Computed values

crystal; space group; case; functional; remark; m_e* [m₀]
triclinic BiSb₃P₄Se₄; P1; -; r2SCAN+D3(BJ); -; 0.38
tetragonal RbNa₂VO₄; I4̄2m; -; HSE06 hybrid DFT; -; 1.96
KMn2Cl7; Cmmm; -; HSE06 hybrid DFT; not the ground state; 0.62
Ca2Ta2O7; Fd-3m; +2% biaxial strain in the (001) plane; r2SCAN meta-GGA; -; 0.72
CsPbCoH6; Cm; -; HSE06 hybrid DFT; -; 0.66
monoclinic SrCaSnPbTe₄; P2/m; +2% uniaxial strain along [010]; DFT (PBEsol); -; 0.18
triclinic C₁₅H₃₀InN₃O₃S₃; P1̄; at 1.5 GPa; mBEEF; doubtful; 6.71
monoclinic LaBi₄ScO₉; Cm; -; r2SCAN meta-GGA; -; 0.45
anti-K2NiF4-type Ca₄Bi₂O; -; -; LAK; -; 0.22
orthorhombic CsScTe₂; Ama2; -; TPSS; doubtful; 2.08
trigonal PbAs₂O₆; P3̄1m; at 7.5 GPa; GLLB-SC; -; 0.41
orthorhombic PbMg₃SeTe₃; Pmm2; -; r2SCAN meta-GGA; -; 0.48